First-principles data

Pd2As (space group Cc), neutral Pd vacancy (next to 4 As and 8 Pd), 36-atom cell
functional: r2SCAN meta-GGA
mean outward shift of the defect site's first shell of neighbours: -0.114 Å
largest shift of a host atom: 0.327 Å

Pd5Fe3 (110) surface (space group P4/mmm, #123), 5.7 Å thick layer
functional: DFT (PBEsol)
net moment: 1.39 μB/atom

Ru3Sc4Si (110) surface (space group P4/mmm, #123), 9.1 Å thick layer
functional: SevenNet-l3i5 (machine-learned potential)
surface energy: 1.28 J/m2

NbHf2Te2 (space group I4/mmm, #139), 2D sheet, 3 monolayers
functional: SCAN+rVV10
remark: doubtful
density of states within about 0.2 eV of the Fermi level: 0.518 states/eV per atom

Pd4Au4Ag, (100) film, about 8 Å thick (on the ordered crystal's own axes), with Cu for the outermost Au
functional: DFT (PBEsol)
mean distance to the nearest neighbour: 2.582 Å
height between the outermost atoms: 6.663 Å
distance from a replaced site to the nearest atom of the rest of the film: 2.519 Å

Ni2Mn (001) surface (space group I41/amd, #141), 10.8 Å thick layer
functional: HSEsol
work function: 4.50 eV

gamma-trititanium pentoxide (space group C2/c, #15), Si_O defect (site 1 of 3), 1 in every 20 substituted
functional: BEEF-vdW
remark: doubtful: it includes the strain energy of another functional's geometry
substitution energy: 7.84 eV

LaGeI (space group P-3m1, #164), 2D sheet, 1L
functional: r2SCAN+D3(BJ)-ATM+SOC
remark: doubtful
work function: 4.14 eV